B4PAsSb2 in Pmm2, at 6 GPa; DFT-HSE06; calculated bandgap 0.79 eV
rhombohedral Zn2Ni3In in R-3m, no. 166; DFT-HSE06; DOS within ~0.2 eV of EF 0.477 states/eV per atom
tetragonal Ca2PdH4 in I4/mmm, no. 139; RPA@r²SCAN; formation energy from the elements -0.58 eV atom⁻¹
trigonal WAlC2 in P3m1, no. 156; DFT-r2SCAN; a-axis length 3.307 Å; unit-cell edge length c 5.322 Å; crystallographic density Dx 7.739 g/cm³; average distance from each atom to its closest neighbor 1.974 Å